compound & system & functional & remark & soft-mode share of the ionic permittivity along b & soft-mode share of the ionic permittivity along c \\
\hline
perovskite-type SrTiO$_3$/CaHfO$_3$ superlattice with (111) interfaces & 2 and 2 cation planes in turn, stress-free, space group R3, pseudocubic axes a ≤ b ≤ c & LDA & the same calculation in r2SCAN+rVV10 missed its lab check; the cell is polar, so this may be a frozen ferroelectric's response; omits the quantum motion that keeps real SrTiO3 non-polar & 0.15 & 0.15 \\